DFT results

compound; space group; case; method; remark; result
Si3Bi4; P-43m; -; PET-OMat-S (machine-learned potential); -; "polycrystalline shear modulus in the Voigt-Reuss-Hill approximation 16.20 GPa; Young's modulus (Voigt–Reuss–Hill average) 42.21 GPa; C11 49.80 GPa; C12 28.52 GPa; C44 21.48 GPa; Poisson's ratio (Hill) 0.302"
Y5InN6; P2/m; -; PET-MAD-S 1.6 (machine-learned potential); -; ΔE_f -1.7 eV per atom
GeBiSbTe4; -; ultrathin sheet; optB88-vdW; -; average electron effective mass 0.10 m_e
CaSiF6; R-3; +2% uniaxial strain along [0001], other dimensions held; PBE0; -; "photon energy at which the absorption coefficient reaches 10 μm⁻¹ 11.38 eV; reflectivity at 589 nm 2.067 %; index of refraction at 589 nm 1.336; extinction coefficient k at 589 nm 0.000; index of refraction at 193 nm 1.375; extinction coefficient k at 193 nm 0.000"
C11b Cr2Al; I4/mmm; ε_[100] = -2%, uniaxial; r2SCAN+rVV10; -; V/N 12 Å³/atom
MoSn2S4Se2; C2/m; -1% biaxial strain in the (001) plane; r2SCAN+rVV10; -; "a-axis length 19.29 Å; unit-cell edge length b 3.559 Å; lattice parameter c 5.956 Å; D_calc 5.033 g/cm^3; mean nearest-neighbor separation 2.529 Å; smallest first-neighbour distance of selenium 2.593 Å"
In2Al5P6As; R3m; -; PET-OMAD-S (machine-learned potential); -; "polycrystalline shear modulus in the Voigt-Reuss-Hill approximation 36.37 GPa; Young's modulus (Voigt–Reuss–Hill average) 93.91 GPa; C11 130.4 GPa; C12 51.64 GPa; C13 41.85 GPa; C33 143.3 GPa"
Ru2NiSn; P4/mmm; -; r2SCAN; -; θ_D from elastic constants 435.4 K
ScY2GaN4; Cmmm; in the ScIn2GaN4 lattice; r2SCAN; -; hole eff. mass (directional harmonic avg.) 0.430 m_e
Mn2PtPdNi2; P4/mmm; at 4 GPa; PBEsol; -; "a-axis length 2.752 Å; lattice parameter c 10.03 Å; D_calc 11.56 g/cm^3; mean nearest-neighbor separation 2.508 Å; smallest first-neighbour distance of palladium 2.652 Å; first-shell Pd bond distance (max.) 2.752 Å"
LuYIn6; P4/mmm; -; PBEsol; -; V/N 23 Å³/atom
Pd2CuIn; P4/mmm; +2% biaxial (110) strain at constant perpendicular cell length; PBEsol; doubtful; mean carrier speed at the Fermi energy 5.803 10⁵ m/s
Zr8FeCoZn2; I4/mmm; -; r2SCAN; -; "C13 85.29 GPa; C33 141.6 GPa; C44 62.36 GPa; highest spin magnetic moment among all atomic sites 1.622 μB; Poisson's ratio (Hill) 0.303; v_L (polycrystal) 5.019 km/s"
MgCdScN; P21/m; ordering with Pm symmetry, 56% of pairs unlike; LDA; doubtful: it includes the strain energy of another functional's geometry; energy relative to the ordered P2/m structure 3.326 meV/atom
AgZnSbO4; I-4; on the lattice of AgZnAsO4; PBEsol; -; calculated energy band gap 0.0 eV
Pt2Sn3; P21/m; -; BEEF-vdW; -; mean density of states in a window of roughly ±0.2 eV centred on E_F 0.410 states/eV per atom